* AlN, complex formed by a germanium dopant on an aluminum site and a calcium dopant on an aluminum site (Ge_Al–Ca_Al), q = +1, S = 1/2, approximately C1 symmetry: PBEsol on HSE06 geometries combined contribution of all aluminum atoms to the net spin magnetisation 0.02 electrons, combined contribution of all calcium atoms to the net spin magnetisation 0.05 electrons, combined contribution of all germanium atoms to the net spin magnetisation 0.00 electrons, combined contribution of all nitrogen atoms to the net spin magnetisation 0.94 electrons
* beta-Si₃N₄, iridium interstitial (Irᵢ), charge +3, atom: Ir with 6 N at 2.27 Å and 6 Si at 2.84 Å, part of the defect: PBEsol ΔSCF on r2SCAN geometries (remark: such values missed their lab check, which had only other elements; the frozen core may make Ir's shifts too large; less sure, as charge may have moved towards the hole) Ir 4f XPS chemical shift vs. interstitial Ir (q = -3) 6.58 eV